Computed values

Crystal & Case & Theory & Remark & Result \\
\hline
gaseous AsCl2(NEtMe)⁺ & doublet, cation of: dichloro(ethylmethylamino)arsine & ωB97X-D3(BJ) & the ion is at best metastable & zero-point vibrational energy 3.081 eV \\
gaseous SiMe(NMe2)2⁺ & singlet, cation of: bis(dimethylamido)(methyl)silicon & ωB97X-D3(BJ) & - & zero-point vibrational energy 5.621 eV \\
gaseous Ta(NtBu)(NEt2) & name: (tert-butylimido)(diethylamido)tantalum & ωB97X-D3(BJ) & - & zero-point vibrational energy 7.254 eV \\
gaseous B(SiMe3)Cl2⁻ & doublet, anion of: dichloro(trimethylsilyl)borane & ωB97X-D3(BJ) & - & zero-point vibrational energy 3.166 eV \\
gaseous LuI3⁻ & doublet, anion of: lutetium triiodide & ωB97X-D3(BJ) & - & zero-point vibrational energy 0.037 eV \\
gaseous SiClBrI & name: bromochloroiodosilyl radical & ωB97X-D3(BJ) & - & zero-point vibrational energy 0.111 eV \\
gaseous GeH2(thf)⁻ & doublet, in loosely held pieces, anion of: dihydrido(tetrahydrofuran)germanium & ωB97X-D3(BJ) & - & zero-point vibrational energy 3.526 eV \\
gaseous TiH(NHMe)3 & name: hydridotris(methylamido)titanium & ωB97X-D3(BJ) & - & zero-point vibrational energy 4.568 eV \\
gaseous iPr-fmd & name: the neutral radical of the N,N'-diisopropylformamidinato ligand & ωB97X-D3(BJ) & - & zero-point vibrational energy 5.839 eV \\
gaseous Ru(EtCp)(CO)2 & name: dicarbonyl(ethylcyclopentadienyl)ruthenium & ωB97X-D3(BJ) & - & zero-point vibrational energy 4.329 eV \\
gaseous Co(PF3)3⁻ & singlet, anion of: tris(trifluorophosphine)cobalt & ωB97X-D3(BJ) & - & zero-point vibrational energy 0.848 eV \\
gaseous RhCp(CO)2⁺ & doublet, cation of: dicarbonyl(cyclopentadienyl)rhodium & ωB97X-D3(BJ) & - & zero-point vibrational energy 2.775 eV \\
gaseous GaHMe2⁻ & doublet, anion of: hydridodimethylgallium & ωB97X-D3(BJ) & the ion is at best metastable & zero-point vibrational energy 2.066 eV \\
gaseous IO2 & name: iodine dioxide & ωB97X-D3(BJ) & - & zero-point vibrational energy 0.127 eV \\
gaseous SiMe(NMe2)3⁺ & doublet, cation of: tris(dimethylamino)(methyl)silane & ωB97X-D3(BJ) & - & zero-point vibrational energy 7.819 eV \\
gaseous MoH(CO) & name: carbonylhydridomolybdenum & ωB97X-D3(BJ) & - & zero-point vibrational energy 0.318 eV; lowest harmonic vibrational wavenumber 130 1/cm; highest harmonic vibrational frequency 2153 1/cm \\
gaseous Mo(EtCp)2H2 & name: bis(ethylcyclopentadienyl)dihydridomolybdenum & ωB97X-D3(BJ) & - & zero-point vibrational energy 8.211 eV \\
gaseous Cu(vtms) & name: (vinyltrimethylsilane)copper & ωB97X-D3(BJ) & - & zero-point vibrational energy 4.208 eV \\
gaseous SnHBr2⁻ & singlet, anion of: dibromohydridotin & ωB97X-D3(BJ) & - & zero-point vibrational energy 0.201 eV \\
gaseous ZnEtI⁻ & doublet, anion of: ethyliodozinc & ωB97X-D3(BJ) & - & zero-point vibrational energy 1.743 eV \\
gaseous BH(NMe3) & name: hydrido(trimethylamine)boron & ωB97X-D3(BJ) & a ground state's spin is unsure & zero-point vibrational energy 3.629 eV \\
gaseous FeI2(CO)⁻ & quartet, anion of: carbonyldiiodoiron & ωB97X-D3(BJ) & - & zero-point vibrational energy 0.236 eV; lowest harmonic vibrational wavenumber 36 1/cm; highest harmonic vibrational frequency 2045 1/cm \\
gaseous BrO2⁻ & singlet, anion of: bromine dioxide & ωB97X-D3(BJ) & - & zero-point vibrational energy 0.115 eV \\
gaseous TeI4⁻ & doublet, anion of: tellurium tetraiodide & ωB97X-D3(BJ) & - & zero-point vibrational energy 0.057 eV; lowest harmonic vibrational wavenumber 6 1/cm; highest harmonic vibrational frequency 179 1/cm \\
gaseous SbH2(NCO)⁺ & doublet, cation of: dihydrido(isocyanato)antimony & ωB97X-D3(BJ) & - & zero-point vibrational energy 0.738 eV; lowest harmonic vibrational wavenumber 86 1/cm; highest harmonic vibrational frequency 2351 1/cm \\
gaseous MoO2(NH2)⁺ & singlet, cation of: amidodioxomolybdenum & ωB97X-D3(BJ) & - & zero-point vibrational energy 0.896 eV; lowest harmonic vibrational wavenumber 221 1/cm; highest harmonic vibrational frequency 3595 1/cm \\
gaseous BMe2(AsH3)⁺ & singlet, cation of: (arsine)dimethylboron & ωB97X-D3(BJ) & - & zero-point vibrational energy 2.781 eV \\
gaseous RuF2⁺ & quartet, cation of: ruthenium difluoride & ωB97X-D3(BJ) & - & zero-point vibrational energy 0.115 eV \\
gaseous AlCl(NCO)⁺ & singlet, cation of: chloro(isocyanato)aluminium & ωB97X-D3(BJ) & - & zero-point vibrational energy 0.435 eV; lowest harmonic vibrational wavenumber 60 1/cm; highest harmonic vibrational frequency 2421 1/cm \\
gaseous SnMeI3⁺ & doublet, cation of: triiodo(methyl)tin & ωB97X-D3(BJ) & - & zero-point vibrational energy 1.051 eV; lowest harmonic vibrational wavenumber 46 1/cm; highest harmonic vibrational frequency 3208 1/cm \\
gaseous Nb(O)H2⁻ & triplet, anion of: dihydridooxoniobium & ωB97X-D3(BJ) & - & zero-point vibrational energy 0.322 eV \\
gaseous Mo(PH3) & name: (phosphine)molybdenum & ωB97X-D3(BJ) & a species has a lower, rearranged form & zero-point vibrational energy 0.698 eV; lowest harmonic vibrational wavenumber 171 1/cm; highest harmonic vibrational frequency 2473 1/cm \\